{"formula": "α-quartz SiO2", "sg": "P3221", "case": "Al on Si's site next to As on Si's site, net spin 1 μB at charge +1 and 0 μB at charge 0", "xc": "r2SCAN meta-GGA", "remark": "from an extrapolated curve; such values missed their lab check", "E(q = +1, Req of q = 0) − E(q = +1, Req of q = +1) [eV]": 0.54, "Huang-Rhys parameter for charge state +1, from the relaxed geometry of charge state 0": 9.1}